Computed values

Calculations on neutral Va_Sb in SnCuSb2 (I-42d, #122) (32-atom supercell, referenced to the pure elements) with PET-OMAD-S (machine-learned potential) yield a formation energy of 1.48 eV.

With mTASK, we obtain for a nanosheet of ordered Zr0.25Ti0.75Te2 (R-3m, #166) (2L) a work function of 4.60 eV.

Calculations on the (001) surface of VFe2Pt2 (C2/m) (8.5 Å film) with PBEsol+DMFT yield a largest lasting moment of a d shell in the paramagnet of 2.374 μB and a largest instantaneous moment of a d shell of 2.672 μB.

Calculations on neutral Va_Pt in Zn3PtLa4 (P4/mmm, #123) (32-atom supercell, referenced to the pure elements) with GGA-PBEsol yield a formation energy of 2.18 eV.

Calculations on a (001)-oriented Zn2Ag2Au3 surface (C2/m, #12) (film 6.3 angstroms in thickness) with GGA-PBEsol (remark: doubtful) yield a density of states within about 0.2 eV of the Fermi level of 0.375 states/eV per atom.

With r²SCAN+rVV10, we obtain for Ge3Sb2Se3Te3 (P1, #1) (remark: doubtful: the average over energy may be far from the value at the Fermi level itself, and can even change the other way) a density of states within about 0.4 eV of the Fermi level of 0.211 states/eV per atom.

With HSE06 hybrid DFT, we obtain for neutral Va_S (site 1 of 3) in a sheet of PtHf2S3Se3 (simulation box of 27 atoms) an ionization potential of 6.20 eV.

With HSE06 hybrid DFT, we obtain for neutral Va_Ga (next to 2 N) in Ga2InN2As (Imm2, #44) (30-atom supercell, referenced to the pure elements) (remark: doubtful: it includes the strain energy of another functional's geometry) a formation energy of 0.54 eV.

With GGA-PBEsol, we obtain for PdIn2 (Fm-3m) a bulk modulus of 91 GPa.

Calculations on GeO2 (I-42d) with r2SCAN meta-GGA yield a lattice constant a of 5.049 Å and a lattice constant c of 7.529 Å.

Calculations on P_N (next to 3 Sc and 3 Y) in InSc4YN6 (P-3m1, #164) (substitution level 1/18) with GW (G₀W₀@r²SCAN) yield a computed widest gap near the Fermi level of 0.802 eV and a computed gap between filled and empty levels of 0.802 eV.

Calculations on InV3O6 (R3, #146) with HSE06 hybrid DFT (remark: doubtful: it includes the strain energy of another functional's geometry) yield an energy of mixing from In2O3 and V2O3 in the R-3c structure of 19.02 meV/atom.

With GGA-PBEsol, we obtain for the (001) surface of Pd6AuIn5 (Immm) (6.8 Å film) a computed band gap of 0.00 eV.

With vdW-DF-C09, we obtain for Ni_Cu in chalcopyrite copper aluminium diselenide (substitution level 1/16) (remark: doubtful: it includes the strain energy of another functional's geometry) a substitution energy of 1.00 eV.

Calculations on neutral Va_La in FeLa2NaO6 (R-3, #148) (simulation box of 30 atoms) with r²SCAN+rVV10 yield a computed widest gap near the Fermi level of 0.636 eV and a computed gap between filled and empty levels of 0.040 eV.

Calculations on Cu_Pd in ZnPdYGe2 (I-4m2, #119) (substitution level 1/5) with PET-MAD-S 1.6 (machine-learned potential) yield a substitution energy of 0.94 eV.

Calculations on ordered Ni3In0.5Ga0.5 (P4/mmm, #123) with r2SCAN meta-GGA yield a lattice constant a of 3.635 Å and a lattice constant c of 7.181 Å.

Calculations on Al_Sn in SnTiBa2O6 (Fm-3m, #225) (substitution level 1/4) with HSE06 hybrid DFT yield a computed widest gap near the Fermi level of 4.246 eV, a computed gap between filled and empty levels of 0.000 eV, a net spin moment of the cell of 0.982 μB and a largest spin moment on one atom of 0.112 μB.

With r²SCAN-L, we obtain for a (110)-oriented Na3BrI2 surface (I4/mmm, #139) (film 12.6 angstroms in thickness) a computed smallest direct gap of 4.377 eV.

Calculations on Sn_Mo in GaMo2C MAX phase (P6_3/mmc, #194) (substitution level 1/16) with r2SCAN meta-GGA yield a density of states within about 0.4 eV of the Fermi level of 0.572 states/eV per atom.

With HSE06 hybrid DFT, we obtain for a neutral Se vacancy (site 1 of 2) in Pb4SSe3 (Imm2) (32-atom cell, from the pure elements) (remark: doubtful: it includes the strain energy of another functional's geometry) a formation energy of 2.43 eV.

Calculations on HfZr2Ti4N7 (R3m) with LAK yield a density of states within about 0.4 eV of the Fermi level of 0.378 states/eV per atom.

With DFT-LDA, we obtain for the (010) surface of IrBiSe (P21/c) (9.5 Å film) a density of states within about 0.2 eV of the Fermi level of 0.666 states/eV per atom.

Calculations on Ni12Au2Co13 (Cm, #8) (two solute atoms near each other) with r2SCAN meta-GGA yield a density of states within about 0.4 eV of the Fermi level of 0.887 states/eV per atom, a spin polarisation near the Fermi level of -69.58 %, a net spin moment of the cell of 32.66 μB, a largest spin moment on one atom of 2.004 μB and an interaction energy of the pair (negative for attraction) of -0.100 eV.